According to LAK on r2SCAN geometries, an O atom (bonded to 1 Ga and 3 Zn; 3.37 Å from the defect) at an O vacancy (charge 0; the missing O was bonded to 2 Ga and 1 Zn; nearest metals Zn at 1.5 Å, Ga at 1.9 Å, Ga at 2.4 Å, Zn at 3.2 Å and Zn at 3.4 Å) in a-GaZnO (Ga:Zn = 1:2) (remark: such values missed their lab check; a learned potential made the glass) has a ¹⁷O C_Q of 1.87 MHz. According to DFT-r2SCAN, an O atom (bonded to 2 In and 2 Ga at 1.90 to 2.41 Å) in amorphous oxide with a metal composition of In:Ga:Zn = 3:2:1 (defect-free, quenched sample 3) (remark: such values missed their lab check; a learned potential made the glass) has a ¹⁷O C_Q of -4.01 MHz and a η (EFG) of 0.56. At the DFT-r2SCAN level, an O atom (bonded to 1 In, 1 Ga and 2 Zn; to 1 In, 1 Ga and 1 Zn without the defect; 2.92 Å from the defect) at an O vacancy holding two H (charge +2; as one H on metal and a hydroxyl; the missing O was bonded to 2 Ga and 1 Zn; nearest metals Ga at 1.6 Å, Zn at 2.7 Å, Ga at 2.8 Å, Ga at 2.8 Å and Ga at 3.1 Å) in amorphous oxide with a metal composition of In:Ga:Zn = 1:2:1 (remark: such values missed their lab check; a learned potential made the glass) shows a ¹⁷O C_Q of -2.75 MHz and a η (EFG) of 0.36. According to HSE06 on r2SCAN geometries, an O atom (bonded to 3 In and 1 Ga; 3.24 Å from the defect) at interstitial H (charge +1; as a hydroxyl; nearest metals In at 2.5 Å, In at 2.5 Å, In at 2.7 Å, Ga at 2.7 Å and Ga at 2.7 Å) in a-InGaO (In:Ga = 1:2) (remark: such values missed their lab check; a learned potential made the glass) has a ¹⁷O C_Q of -1.83 MHz.